DFT results

- TiZrSnC (P-6m2): PET-OMAD-S (machine-learned potential) formation energy -0.84 eV atom⁻¹
- Sr3Ca3SiS8 (R-3m): SevenNet-0 (machine-learned potential) formation energy -1.77 eV atom⁻¹
- Ga2AlB2Sb5 (R3m): PBEsol formation energy 0.23 eV atom⁻¹
- W2IrNi (P4/mmm): TM formation energy -0.08 eV atom⁻¹
- CuAl5 (Pmmm): HSE06 formation energy -0.03 eV atom⁻¹
- NiAs-type MgSe (P6_3/mmc): PBEsol formation energy -1.25 eV atom⁻¹ [experimental value: MgSe (phase not stated): formation enthalpy -65.2 kcal/mol (298 K)]
- Li3YAs2 (P-3m1): vdW-DF2 formation energy -1.03 eV atom⁻¹
- ordered HfS0.5SeTe0.5 (P3m1): LDA formation energy -1.29 eV atom⁻¹
- LaTaN2O (Fmm2): MACE-MPA-0 (machine-learned potential) formation energy -2.04 eV atom⁻¹
- L21 Co2MnSb: LDA formation energy 0.01 eV atom⁻¹
- Ag2TeI4 (I4/m): HSE06 formation energy -0.33 eV atom⁻¹
- MgSiO3 (R3c): r²SCAN formation energy -2.85 eV atom⁻¹ [experimental value: MgSiO3 (phase not stated): formation enthalpy -369.89 kcal/mol (298.15 K)]
- Ag2In2Zr2Te3Se3 (Pm): r²SCAN formation energy -0.73 eV atom⁻¹
- NbReSe2Te2 (P3m1): vdW-DF formation energy -0.22 eV atom⁻¹
- HfNbV2C4 (P2/m): PET-OMat-S (machine-learned potential) formation energy -0.56 eV atom⁻¹
- TiRuTe (F-43m): PET-MAD-S 1.6 (machine-learned potential) formation energy -0.67 eV atom⁻¹